DFT results

## Al in Fm-3m, No. 225, relaxed [111] tensile loading at a fixed hydrostatic pressure of −2 GPa, stress and strain measured from equilibrium at that pressure
r2SCAN results
enthalpy per atom at 1% tensile strain relative to zero strain: 0.6 meV atom⁻¹
enthalpy per atom at 2.5% tensile strain relative to zero strain: 3.3 meV atom⁻¹
enthalpy per atom at 5% tensile strain relative to zero strain: 12.1 meV atom⁻¹
enthalpy per atom at 7.5% tensile strain relative to zero strain: 25.6 meV atom⁻¹
enthalpy per atom at 10% tensile strain relative to zero strain: 42.9 meV atom⁻¹
enthalpy per atom at 12.5% tensile strain relative to zero strain: 63.0 meV atom⁻¹

## C in Fd-3m, No. 227, sheared along [11-2] on the (111) plane with hydrostatic pressure held at 8 GPa, remaining stresses relaxed, stress and strain referenced to the hydrostatically compressed crystal
r2SCAN results
strain enthalpy ΔH at shear strain γ = 1.4%: 1.8 meV atom⁻¹
strain enthalpy ΔH at shear strain γ = 3.5%: 11.2 meV atom⁻¹
strain enthalpy ΔH at shear strain γ = 7%: 43.8 meV atom⁻¹
strain enthalpy ΔH at shear strain γ = 10.5%: 96.1 meV atom⁻¹
strain enthalpy ΔH at shear strain γ = 14%: 166.2 meV atom⁻¹
strain enthalpy ΔH at shear strain γ = 17.5%: 252.1 meV atom⁻¹

## Ir in Fm-3m, No. 225, relaxed [111] tensile loading at a fixed hydrostatic pressure of −2 GPa, stress and strain measured from equilibrium at that pressure
r2SCAN results
remark: past the first instability in r2SCAN
enthalpy per atom at 22.5% tensile strain relative to zero strain: 723.7 meV atom⁻¹

## Ta in Im-3m, under a constant hydrostatic tension of 2 GPa, in tension along [111], other stresses relaxed, stress and strain counted from the hydrostatic state
r2SCAN results
remark: the structure may change to another form before the highest stress; past the first instability in r2SCAN
enthalpy per atom at 20% tensile strain relative to zero strain: 252.1 meV atom⁻¹
enthalpy per atom at 22.5% tensile strain relative to zero strain: 307.1 meV atom⁻¹
enthalpy per atom at 25% tensile strain relative to zero strain: 366.1 meV atom⁻¹
enthalpy per atom at 27.5% tensile strain relative to zero strain: 428.9 meV atom⁻¹
enthalpy per atom at 30% tensile strain relative to zero strain: 494.8 meV atom⁻¹
enthalpy per atom at 32.5% tensile strain relative to zero strain: 562.7 meV atom⁻¹

## CoSi2 in Fm-3m, No. 225, fluorite phase, constant 2 GPa hydrostatic tensile prestress, uniaxial tension along [111] with all other stresses relaxed, stress and strain measured from the prestressed state
r2SCAN results
remark: the structure may change to another form before the highest stress
enthalpy per atom at 9.4% tensile strain relative to zero strain: 61.4 meV atom⁻¹
enthalpy per atom at 10% tensile strain relative to zero strain: 67.1 meV atom⁻¹
enthalpy per atom at 12.5% tensile strain relative to zero strain: 93.2 meV atom⁻¹
enthalpy per atom at 15% tensile strain relative to zero strain: 127.6 meV atom⁻¹
enthalpy per atom at 17.5% tensile strain relative to zero strain: 169.4 meV atom⁻¹
enthalpy per atom at 20% tensile strain relative to zero strain: 217.5 meV atom⁻¹

## MoSi2 in I4/mmm, C11b structure, under a constant hydrostatic pressure of 8 GPa, in shear on (110) along [1-11], other stresses relaxed, stress and strain counted from the hydrostatic state
r2SCAN results
strain enthalpy ΔH at shear strain γ = 1.4%: 1.7 meV atom⁻¹
strain enthalpy ΔH at shear strain γ = 3.5%: 10.3 meV atom⁻¹
strain enthalpy ΔH at shear strain γ = 7%: 40.9 meV atom⁻¹
strain enthalpy ΔH at shear strain γ = 10.5%: 90.3 meV atom⁻¹
strain enthalpy ΔH at shear strain γ = 14%: 156.3 meV atom⁻¹
strain enthalpy ΔH at shear strain γ = 17.5%: 235.8 meV atom⁻¹

## Ge in Fd-3m, No. 227, [100] tensile test at a constant confining pressure of 4 GPa, other stresses relaxed, stress and strain measured from the hydrostatically compressed state
r2SCAN results
enthalpy per atom at 1% tensile strain relative to zero strain: 0.8 meV atom⁻¹
enthalpy per atom at 2.5% tensile strain relative to zero strain: 4.8 meV atom⁻¹
enthalpy per atom at 5% tensile strain relative to zero strain: 19.0 meV atom⁻¹
enthalpy per atom at 7.5% tensile strain relative to zero strain: 42.8 meV atom⁻¹
enthalpy per atom at 10% tensile strain relative to zero strain: 75.4 meV atom⁻¹
enthalpy per atom at 12.5% tensile strain relative to zero strain: 116.1 meV atom⁻¹

## RuAl in Pm-3m, No. 221, [100] tensile test at a constant confining pressure of 4 GPa, other stresses relaxed, stress and strain measured from the hydrostatically compressed state
r2SCAN results
enthalpy per atom at 1% tensile strain relative to zero strain: 1.0 meV atom⁻¹
enthalpy per atom at 2.5% tensile strain relative to zero strain: 6.1 meV atom⁻¹
enthalpy per atom at 5% tensile strain relative to zero strain: 23.3 meV atom⁻¹
enthalpy per atom at 7.5% tensile strain relative to zero strain: 50.2 meV atom⁻¹
enthalpy per atom at 10% tensile strain relative to zero strain: 85.4 meV atom⁻¹
enthalpy per atom at 12.5% tensile strain relative to zero strain: 127.7 meV atom⁻¹

## TaN in P-6m2, No. 187, isostructural with WC, tensile axis [0001], superposed isotropic pressure held at 4 GPa, remaining stresses relaxed, stress and strain with respect to the hydrostatically compressed crystal
r2SCAN results
remark: past the first instability in r2SCAN
enthalpy per atom at 17.5% tensile strain relative to zero strain: 643.2 meV atom⁻¹
enthalpy per atom at 20% tensile strain relative to zero strain: 809.6 meV atom⁻¹
enthalpy per atom at 22.5% tensile strain relative to zero strain: 987.2 meV atom⁻¹
enthalpy per atom at 25% tensile strain relative to zero strain: 1174.0 meV atom⁻¹
enthalpy per atom at 27.5% tensile strain relative to zero strain: 1367.9 meV atom⁻¹
enthalpy per atom at 30% tensile strain relative to zero strain: 1566.8 meV atom⁻¹

## GaN in P6_3mc, No. 186, hexagonal wurtzite, uniaxial [2-1-10] tension superimposed on a constant hydrostatic tensile preload of 2 GPa, other stresses relaxed, stress and strain zeroed after preloading
r2SCAN results
enthalpy per atom at 30% tensile strain relative to zero strain: 534.2 meV atom⁻¹

## W in Im-3m, No. 229, [111] tensile test at a constant confining pressure of 4 GPa, other stresses relaxed, stress and strain measured from the hydrostatically compressed state
r2SCAN results
enthalpy per atom at 1% tensile strain relative to zero strain: 2.0 meV atom⁻¹
enthalpy per atom at 2.5% tensile strain relative to zero strain: 11.9 meV atom⁻¹
enthalpy per atom at 5% tensile strain relative to zero strain: 43.1 meV atom⁻¹
enthalpy per atom at 7.5% tensile strain relative to zero strain: 90.0 meV atom⁻¹
enthalpy per atom at 10% tensile strain relative to zero strain: 148.5 meV atom⁻¹
enthalpy per atom at 12.5% tensile strain relative to zero strain: 215.6 meV atom⁻¹